DFT (r2SCAN) gives a hexagonal HgWN₂(0001) slab in P6₃/mmc an electron work function of 4.9 eV.
DFT (r2SCAN) gives a tetragonal PbZr₂O₂(105) slab in I4/mmm an electron work function of 4.1 eV.
DFT (r2SCAN) gives an orthorhombic Cs₅Bi₂(021) slab in Ibam an electron work function of 2.0 eV.
DFT (r2SCAN) predicts that a monoclinic Sc₃Se₂S₂(101) slab in C2/m has an electron work function of 3.7 eV.
DFT (r2SCAN) gives a trigonal Fe₂Zn(202̄1) slab in P3̄m1 an electron work function of 3.9 eV.
DFT (r2SCAN) gives a tetragonal ScMo₂O₆(100) slab in P4₂/mnm an electron work function of 4.6 eV.
DFT (r2SCAN) gives the (20-21) surface of Li2BaPb3 in P6/mmm an electron work function of 3.2 eV.
r2SCAN+rVV10 predicts that a triclinic AuSe₄S₂Br₂(100) slab in P1̄ has an electron work function of 5.3 eV.
DFT (r2SCAN) gives a hexagonal ScHf₃Zr₂(303̄2) slab in P6̄2m an electron work function of 3.5 eV.
DFT (PBEsol) gives a MnP-type nickel monosilicide(012) slab in Pnma (no spin) an electron work function of 4.7 eV. When NiSi (Pnma) is measured, the work function is 4.82 eV.
DFT (r2SCAN) predicts that a tetragonal BaAg₈Al₄(310) slab in I4/mmm has an electron work function of 3.9 eV.
DFT (r2SCAN) predicts that the (310) surface of Hf4NiAs in I422 (no spin) has an electron work function of 3.8 eV.
DFT (r2SCAN) predicts that the (0001) surface of InAlO2 in R-3m has an electron work function of 3.9 eV.
r2SCAN+rVV10 gives the (110) surface of ZrPd2 in Immm an electron work function of 4.2 eV.
r2SCAN+rVV10 gives the (310) surface of La3SbO in Pm-3m an electron work function of 2.8 eV.
DFT (r2SCAN) gives a trigonal Pd₅Al₆(112̄0) slab in P3̄m1 an electron work function of 4.8 eV.
DFT (r2SCAN) predicts that an orthorhombic SrPtZn(100) slab in Pnma has an electron work function of 2.3 eV.
DFT (r2SCAN) predicts that a monoclinic Hf₂Mo₂C₃(201) slab in C2/m has an electron work function of 3.9 eV.
DFT (r2SCAN) predicts that the (010) surface of CaPdSn2 in Cmcm has an electron work function of 3.0 eV.
DFT (r2SCAN) predicts that a monoclinic La₄GaTe₃(101̄) slab in P2/c has an electron work function of 3.0 eV.
DFT (r2SCAN) predicts that a tetragonal Ti₂V₂Ni(107) slab in I4/mmm (no spin) has an electron work function of 4.3 eV.
DFT (r2SCAN) gives a monoclinic HfMoSb₄(010) slab in Cm an electron work function of 4.5 eV.
DFT (r2SCAN) gives an orthorhombic Nb₃Pd(113) slab in Cmmm an electron work function of 4.3 eV.
DFT (r2SCAN) predicts that the (151) surface of MnFeB3 in Cmcm has an electron work function of 4.6 eV.
DFT (r2SCAN) gives a rhombohedral V₆Mo(707̄1) slab in R3̄ an electron work function of 4.0 eV.
DFT (r2SCAN) predicts that the (110) surface of Y2Ru2O7 in Fd-3m has an electron work function of 4.3 eV.
DFT (r2SCAN) gives the (131) surface of Ir2ZrSi in Cmcm an electron work function of 4.4 eV.
DFT (r2SCAN) predicts that the (110) surface of Ta5W4 in I4/mmm has an electron work function of 4.9 eV.
DFT (r2SCAN) gives a monoclinic Ta₂Mo₂C₃(311̄) slab in C2/m an electron work function of 3.9 eV.
DFT (r2SCAN) gives the (111) surface of Sr2CaSn5 in Cmcm an electron work function of 3.1 eV.
DFT (r2SCAN) predicts that the (10-11) surface of MoB3 in R-3m has an electron work function of 5.9 eV.
DFT (r2SCAN) gives the (111) surface of Fe2Be in I4/mcm an electron work function of 4.3 eV.